* baddeleyite-type hafnium(IV) oxide, Sc_Hf–Y_Hf, in the q = 0 charge state: r²SCAN (remark: such values missed their lab check) initial-state O 1s binding-energy shift from the perfect crystal (mean over 2 atoms 3.0 Å from the defect's centre, the higher in value of 2 sorts there) -0.17 eV, initial-state O 1s binding-energy shift from the perfect crystal (one atom 3.1 Å from the defect's centre) -0.06 eV, initial-state O 1s binding-energy shift from the perfect crystal (one atom 3.6 Å from the defect's centre) -0.29 eV, initial-state O 1s binding-energy shift from the perfect crystal (one atom 3.7 Å from the defect's centre) -0.12 eV, initial-state O 1s binding-energy shift from the perfect crystal (one atom 3.8 Å from the defect's centre) -0.46 eV, initial-state O 1s binding-energy shift from the perfect crystal (one atom 4.3 Å from the defect's centre) 0.26 eV